First-principles data

1. Ba₂OFAt (C2/m, no. 12), neutral V_Ba defect (5-fold site), calculated in a cell of 30 atoms: r2SCAN M_tot per cell 2 μ_B, maximum site-projected spin moment 0.634 μ_B
2. thortveitite-type indium disilicate, Ga_Si defect, 1 in every 8 substituted: PBEsol M_tot per cell 1 μ_B, maximum site-projected spin moment 0.323 μ_B